Computed values

Y₃CTe in Pm3̄m, #221, (100) surface, another cut by r2SCAN+rVV10 (remark: perhaps lowered by a distortion) -> surface energy σ 0.8 J/m²
NaHf₆TaC₆Bi₂ in P3̄m1, #164, (0001) surface by r²SCAN -> surface energy σ 0.1 J/m²
LiNbSeS in P63mc, (10-11) surface by r2SCAN+rVV10 (remark: may be polar) -> surface energy σ 1.3 J/m²
LiBaAlAs₂ in Fddd, #70, (001) surface by r²SCAN (remark: may be polar) -> surface energy σ 1.4 J/m²